Mg2VN3 (#36) by DFT-r2SCAN → maximum sound velocity over all directions 8.79 km s⁻¹